Computed values

1. germanium(IV) oxide (GeO2) (space group Pbca): r2SCAN+rVV10 electron DOS mass 0.27 mₑ, DOS effective mass m_d* for holes 8.29 mₑ, minimum energy separation to the next conduction band for states near the CBM 2.47 eV, electron effective mass in the lightest direction 0.26 mₑ, largest principal value of the conduction-band effective mass tensor 0.28 mₑ, magnitude of the exchange splitting of the conduction band edge 0.00 eV
2. TaNi5PtTe2 (space group C2/m): DFT-r2SCAN crystallographic density D_x 10.86 g/cc, formation energy with respect to competing phases 113 meV/atom, atomisation energy per atom 4.83 eV atom⁻¹, DOS at the Fermi level 0.42 per eV per atom
3. CoCdGe (space group P4/nmm): DFT-r2SCAN mean atomic volume 16 Å³/atom
4. Cs2CuMnSe2S2(130) slab (space group Fdd2): DFT-r2SCAN surface energy σ 0.2 J m-2
5. HfNiAl (space group Imma): DFT-r2SCAN G 93 GPa, Young's modulus E 233 GPa
6. Pd3Pt3BeTe2 (space group P-62m): DFT-r2SCAN G 17 GPa, Young's modulus E 48 GPa
7. TiTa3N4 (space group P-6m2): DFT-r2SCAN highest magnetic moment on any atom 0.11 μ_B, μ_0M 0.09 T, abs(P(E_F)) 37 %
8. NaZn4Ga (space group P-6m2): r2SCAN+rVV10 crystallographic density D_x 5.78 g/cc, formation energy with respect to competing phases 84 meV/atom, atomisation energy per atom 1.85 eV atom⁻¹, DOS at the Fermi level 0.30 per eV per atom
9. Ba3SiTeSe4 (space group I4/mcm): DFT-r2SCAN crystallographic density D_x 5.05 g/cc, formation energy with respect to competing phases 47 meV/atom, atomisation energy per atom 4.33 eV atom⁻¹
10. Sc2Hf2ZrSi3 (space group Cmcm): DFT-r2SCAN crystallographic density D_x 6.93 g/cc, formation energy with respect to competing phases 37 meV/atom, atomisation energy per atom 5.88 eV atom⁻¹, DOS at the Fermi level 0.39 per eV per atom
11. LiSb(PO4)2 (space group C2/m): DFT-r2SCAN incompressibility 37 GPa
12. GeSi2 (space group P-6m2): DFT-r2SCAN crystallographic density D_x 3.40 g/cc, formation energy with respect to competing phases 25 meV/atom, atomisation energy per atom 4.38 eV atom⁻¹
13. Cs3K2Mg4F13 (space group I4/mmm): r2SCAN+rVV10 crystallographic density D_x 4.24 g/cc, formation energy with respect to competing phases 16 meV/atom, atomisation energy per atom 4.57 eV atom⁻¹
14. La6NiW2O13Cl5(1-10) slab (space group P-1): r2SCAN+rVV10 surface energy σ 0.8 J m-2
15. Be4Si3BC3N (space group P63mc): DFT-r2SCAN crystallographic density D_x 2.89 g/cc, formation energy with respect to competing phases 61 meV/atom, atomisation energy per atom 5.62 eV atom⁻¹
16. Pr6Pt4Sn3 (space group I4/mcm): DFT-r2SCAN G 26 GPa, Young's modulus E 68 GPa